First-principles data

Calculations on Ga2TeS (space group P-3m1) (P-3m1 order with 17% unlike pairs) with HSE06+D3 yield a total energy with respect to the P-3m1 configuration with 0% unlike-atom pairs of -0.232 meV/atom.
Calculations on ScTiPbN (space group P-3m1) (P-3m1-ordered, unlike-pair fraction 17%) with DFT-LDA (remark: doubtful: it includes the strain energy of another functional's geometry) yield a total energy with respect to the P-3m1 configuration with 0% unlike-atom pairs of 5.388 meV/atom.